Computed values

compound, symmetry, case, theory, mean atomic volume [Å³/atom]
CGa₄Br₆O, R3m, under 1 GPa, PET-MAD-S 1.6+D3(BJ) (machine-learned potential), 27
Cs4Sr2Cl4IBr3, Amm2, -, r2SCAN, 42